DFT results

[r²SCAN] Ti2CBi in P63/mmc, No. 194: wavelength of the dip in R(λ) = 480 nm, reflectance at the dip minimum = 44 %
[r²SCAN] La2ZrTiIr2 in Ibam (remark: metallic, and in good metals electrons carry most of the heat): Pugh's ductility index (B/G) = 4.49, longitudinal wave speed cL = 3.65 km s⁻¹, shear-wave speed cs = 1.51 km s⁻¹, average elastic wave velocity vm = 1.71 km s⁻¹, θD = 178 K, κL,min = 0.45 W m-1 K-1